DFT results

AM05 predicts that Co1 Sn4 (P4/nbm, no. 125) (+1% biaxial strain in the (001) plane) has a calculated energy gap of 0.00 eV.
revTPSS gives NbGe (Immm) (+1.5% uniaxial strain along [100]) a DOS within ~0.2 eV of E_F of 0.280 states/eV per atom and a mean Fermi speed of 3.382 10⁵ m/s.
r2SCAN-L predicts that As1 S3 Sn1 (R3̄, no. 148) (remark: doubtful: it includes the strain energy of another functional's geometry) has a formation energy of -0.17 eV/atom.
DFT-r2SCAN gives Pb4Cd2Se3Te3 (Cm) a formation energy of -0.54 eV/atom.
DFT-r2SCAN predicts that S4 Sn3 Te4 Ti1 (C2, no. 5) (+1.5% biaxial strain in the (100) plane) has a DOS within ~0.4 eV of E_F of 0.344 states/eV per atom, a strain energy of 1.233 meV/atom and a mean in-plane stress σ_∥ (positive = tensile) of 0.520 GPa.
DFT-r2SCAN predicts that Hf1 Mg1 Pd2 (Fm3̄m, no. 225) has a mean atomic volume of 17.0 A^3/atom.
DFT-PBEsol gives lithium arsenate (P4̄3n, no. 218) (+1.5% biaxial strain in the (001) plane) an electron band mass of 0.57 m_0.
N12 gives Ag12 Au1 Ga3 (Fmm2, no. 42) a calculated energy gap of 0.00 eV.